With HSE06 at r2SCAN's lattice, we obtain for a carbon substitutional on silicon adjacent to a fluorine substitutional on oxygen (CSi–FO) in α-quartz SiO₂ (charge +1, C1 symmetry, local vibrational mode: the 2nd highest of 4) (remark: its lab check passed, but had no case like this) a harmonic wavenumber of 1551 cm-1.
Calculations on the band of the antisymmetric Ge-H stretch of GeH3 bonded to Si (4 modes per cell) at the reacting site after the step Ge2H6(g) → GeH3* + GeH3* (at the two atoms of one dimer (bare Si and bare Si)) on otherwise H-terminated Si(001)-2×1 (2.4 nm² surface cell) with r2SCAN+rVV10 (remark: the product may have lower forms) yield a harmonic wavenumber (intensity-weighted mean) of 2138 cm-1, an anharmonic wavenumber (Morse estimate) of 2061 cm-1 and a harmonic wavenumber with D in place of H of 1524 cm-1.
With HSE06 at r2SCAN's lattice, we obtain for Mg on Si's site in β-Si3N4 (P63/m) (charge -1, Cs symmetry, local vibrational mode: the 2nd highest of 3, mostly of atoms other than the defect's Mg) a harmonic wavenumber of 1202 cm-1.
With rev-vdW-DF2, we obtain for the band of the Si-O stretch of O bonded to two Hf and Si (mixed with the skeletal bend at Si bonded to three C and O; one mode per cell) at the reacting site after the step O-H* + SiMe3(NMe2) → O-SiMe3* + HNMe2 on HfO₂(-111) (monoclinic, hydroxylated, terminal OH 2.3/nm², bridging OH 2.3/nm²) (1.3 nm² surface cell) (remark: such values missed their lab check in r2SCAN+rVV10; the product may have lower forms) a harmonic wavenumber of 870 cm-1.
With r2SCAN+rVV10, we obtain for the band of the symmetric Hf-N stretch of N bonded to two C and Hf (mixed with the rock of CH3 bonded to N; one mode per cell) at the reacting site after the step Si-H* + Hf(NMe2)4 → Si-Hf(NMe2)3* + HNMe2 on H-passivated Si₀.₅Ge₀.₅(100)-2×1 surface with one H atom per dimer atom (1.2 nm² surface cell) (remark: one random arrangement of the alloy; the product may have lower forms) a harmonic wavenumber of 539 cm-1 and a harmonic wavenumber with D in place of H of 478 cm-1.
Calculations on the band of the Ge-H stretch of GeH bonded to two Ge (one mode per cell) at the reacting site after the step GeH3* → GeH* + H2(g) (at two bonded surface atoms (Ge-GeH3 and Ge-H)) on otherwise H-terminated Ge(110) (1.4 nm² surface cell) with rev-vdW-DF2 (remark: the product may have lower forms) yield a harmonic wavenumber of 1812 cm-1.
With PBEsol at r2SCAN's lattice, we obtain for interstitial hydrogen adjacent to interstitial oxygen (Hᵢ–Oᵢ) in alpha-Al₂O₃ (R-3c, #167) (charge -1, C1 symmetry, local vibrational mode: the highest of 5, mainly a stretch of O-H) (remark: rough, as the stretch pulls hard on its neighbours) a harmonic wavenumber (80-site cell, one k-point) of 2711 cm-1.
Calculations on gaseous GeF2⁺ (doublet, cation of: difluorogermylene) with ωB97X-D3(BJ) yield a harmonic wavenumber (mode 1 of 3 in ascending order) of 204 cm-1, a harmonic wavenumber (mode 2 of 3 in ascending order) of 759 cm-1 and a harmonic wavenumber (mode 3 of 3 in ascending order) of 809 cm-1.
Calculations on the band of the antisymmetric N-H stretch of weakly hydrogen-bonded NH2 bonded to Al and Mo (one mode per cell) at the reacting site after the step N-H* + MoO2Cl2 → N-MoO2Cl* + HCl on (NH₂ + H)/AlN(10-10) at full coverage (one NH₂ atop each surface Al, one H atop each surface N) (0.9 nm² surface cell) with rev-vdW-DF2 (remark: the product may have lower forms) yield a harmonic wavenumber of 3356 cm-1.
Calculations on C on Si's site in 3C-SiC (F-43m) (3C polytype, charge 0, Td symmetry, local vibrational mode: the highest of 2, mostly of atoms other than the defect's C, in a phonon gap) with PBEsol at r2SCAN's lattice (remark: its lab check passed, but had no case like this) yield a harmonic wavenumber of 716 cm-1.